compound  space group  functional  result
SrCa2ZnO4  Cmcm, #63  DFT-r2SCAN  B/G 1.81; compressional wave velocity 6.52 km/s; sound velocity v_T (shear mode) 3.68 km/s; Debye velocity 4.09 km/s; T_D 504 K; minimum lattice thermal conductivity κ_min 1.3 W m⁻¹ K⁻¹
Rb3V(PO4)2  P-3m1, #164  r²SCAN+U  d_NN(P–O) 1.52 Å; d_NN(V–O) 2.03 Å; d_NN(Rb–O) 2.76 Å
YIr3B4  P6_3/m, #176  DFT-r2SCAN  reflectance at 450 nm 50 %; reflectance at 550 nm 48 %; reflectance at 633 nm 49 %; reflectance at 650 nm 48 %
YAuAl  Pnma, #62  DFT-r2SCAN  ε_2 at 3 eV excluding the intraband (Drude) term 9.1; ε_2 at 5 eV excluding the intraband (Drude) term 8.3
RbLiPdCl6  P312, #149  r²SCAN+rVV10  density-of-states mass of conduction electrons 14 m_0; effective conduction band density of states (300 K) 1.4e+21 per cm³; energy of the next conduction band above the lowest one 0.01 eV; hole effective mass 7.9 m_0; density of states effective mass of holes 11 m_0; N_v at 300 K 8.9e+20 per cm³
ordered Hf2.5Zr1.5N  Ibam, #72  DFT-r2SCAN  average net Bader charge per Hf atom 0.31 e; average net Bader charge per Zr atom 0.83 e; average net Bader charge per N atom -2.01 e
Hf3Ti4TaN8  R-3m, #166  DFT-r2SCAN  real relative permittivity (n² − k²) at 633 nm -13; imaginary part of the dielectric function at 633 nm 3.6
Ba8AgAu5  I-4, #82  DFT-r2SCAN  rigidity modulus 6.1 GPa; elastic modulus (E) 16.7 GPa; Poisson's ratio σ 0.38; ρ_calc 6.99 g/cc; inverse volume compressibility 23.4 GPa; elastic anisotropy index Aᵁ 4.0